DFT results

[rev-vdW-DF2] elementary step AlH(CH3)2Cl* → AlH(CH3)Cl* + CH3* on θ-CuAl2(001) with Al termination: TS Al···C distance (bond cleavage) = 2.78 Å, imaginary frequency of the transition state (magnitude, rigid slab) = 75 cm^-1, net Bader charge of the adsorbate at the transition state = -1.36 e, ZPE difference between transition state and initial state = 0.00 eV
[rev-vdW-DF2] Al(CH3)Cl dissociation into AlCl and CH3 on the Al-terminated (110) surface of γ-TiAl: TS Al···C distance (bond cleavage) = 2.56 Å, imaginary frequency of the transition state (magnitude, rigid slab) = 74 cm^-1, net Bader charge of the adsorbate at the transition state = -0.95 e, ZPE difference between transition state and initial state = -0.01 eV